Simulation summary

PBEsol run on alpha′-CoFe (remark: doubtful) finished: N(E) within ~0.4 eV of E_F = 0.669 states/eV per atom, spin polarization P close to the Fermi level = -55.33 %
optB86b-vdW run on IrLaSi3 (space group I4mm, No. 107), neutral silicon-site vacancy (5-fold site), vs. pure elements, 45 atoms/cell (remark: doubtful: it includes the strain energy of another functional's geometry) finished: formation enthalpy = 2.1 eV
r2SCAN run on TiRuIr2O8 (space group Pmmm), neutral Ru-on-Ir antisite (site 2 of 2), 24-atom cell (remark: doubtful) finished: N(E) within ~0.4 eV of E_F = 0.356 states/eV per atom, spin polarization P close to the Fermi level = -23.54 %, net spin magnetisation per cell = 2.86 Bohr magnetons, maximum spin magnetic moment on a single atom = 0.981 Bohr magnetons
PET-OMat-S (machine-learned potential) run on Sn2Pb3S5 (space group C2/m, No. 12), (010)-oriented surface, film thickness 5.8 Å finished: specific surface energy = 0.1 J/m^2
PBE run on Ge2MoCrTe6 (space group R3, No. 146), nanosheet, layer number N = 1 finished: valence band maximum below the vacuum level = 4.9 eV
PBEsol run on Ga7AlP2As6 (space group Cm, No. 8) finished: volume per atom = 22 Å^3/atom
PBE run on NbTaC (space group C2/m, No. 12), fluorine replacing carbon, +1.5% biaxial strain in the (11-20) plane, 1/8 doping (remark: doubtful) finished: energy of substitution = 1.0 eV
PBEsol run on BAlN2, (11-20) film, about 9 Å thick (on the ordered crystal's own axes), with Sc for the outermost Al finished: average nearest-neighbor distance ⟨d_NN⟩ = 1.614 Å, geometric thickness (center to center of the outermost atoms) = 7.873 Å, substituent–host nearest-neighbor distance in the film = 1.984 Å
r2SCAN run on NiPtGe2 (space group Pmn21, No. 31) finished: N(E) within ~0.2 eV of E_F = 0.319 states/eV per atom
PBE+D3(BJ) run on 1T-titanium diselenide, nanosheet, number of layers: 5 finished: average nearest-neighbor distance ⟨d_NN⟩ = 2.543 Å, geometric thickness (center to center of the outermost atoms) = 26.75 Å, mean layer spacing = 5.902 Å
PBE run on spinel zinc rhodium oxide finished: max. Γ phonon freq. (computed cell) = 575.9 1/cm
r2SCAN run on MoCo2B4 (space group Immm), (001) surface, 6.2 Å film finished: specific surface energy = 2.6 J/m^2
r2SCAN run on Cd3SeTe2 (space group P31m, No. 157) finished: E_form = -0.6 eV atom⁻¹
PBEsol run on Co2Fe2Mn (space group Imm2, No. 44), (010)-oriented surface, film thickness 3.5 Å finished: specific surface energy = 3.1 J/m^2
PBE run on Hg6Cd2SSeTe6 (space group Pm, No. 6) finished: calculated band gap = 0.0 eV
LDA run on W2S3Se (space group Cm, No. 8), nanosheet, number of layers: 2 (remark: doubtful) finished: effective mass of electrons = 0.54 m_0